1. α-cristobalite SiO2(101) with 4.9 single silanols per nm², band of the N-C stretch of CH2 bonded to C and N (mixed with the N-C stretch of CH3 bonded to N; one mode per cell) at the reacting site before the step O-Hf(NEtMe)(OH)2* + H2O → O-Hf(OH)3* + HNEtMe (earlier: Hf(NEtMe)4 binds at O-H and loses NEtMe as HNEtMe, then H2O replaces the grafted group's NEtMe with OH, releasing HNEtMe (twice)), 1.6 nm² cell: DFT-PBEsol (remark: not checked against measurements; rough, from few k-points) total in-plane IR intensity per cell (both components added) 46 km/mol